Computed values

We ran PET-OMAD-S (machine-learned potential) on LaGaAl$_{3}$ (I4mm) and found that its lowest optical phonon frequency at Γ (imaginary shown as negative) is 83.96 cm-1. When vanadium incorporated on the titanium sublattice (site 1 of 4) in ordered TiPtGe$_{0.75}$Si$_{0.25}$ (R3m) (1 in 12) is calculated with DFT-r2SCAN, the calculated width of the largest electronic gap close to E$_{F}$ is 0.404 eV and the calculated energy gap between occupied and unoccupied states is 0.079 eV. When YGa$_{2}$ (P6/mmm) is calculated with DFT-r2SCAN, the bulk modulus B is 82 GPa. When the (110) surface of pyrite-type RuS2 (Pa-3) (7.9 Å film) is calculated with MS2, the calculated electronic band gap is 0.36 eV. In the lab, bulk RuS2 (Pa-3) shows a band gap of 1.4 eV. When Sr$_{5}$N$_{2}$S$_{2}$(010) (C2/m) (9.7 Å film) is calculated with HISS, the calculated electronic band gap is 1.78 eV. When the I$_{\mathrm{Se}}$ defect (site 2 of 3) in La$_{3}$AgSnSe$_{7}$ (P6$_{3}$) (1 in 14) is calculated with WC (remark: doubtful: the moment doesn't fit the electron count, so bands are partly filled on this k-mesh), the cell spin magnetic moment is 0.603 μ_B and the highest spin magnetic moment among all atomic sites is 0.122 μ_B. We ran PBEsol+D3(BJ) on Cs$_{2}$TlSb(100) (Imm2) (13.8 Å film) and found that its VBM depth below vacuum is 2.18 eV. We ran DFT-HSE06 on a (111) film of Cu$_{2}$P (about 12 Å thick) and found that its WF is 4.93 eV.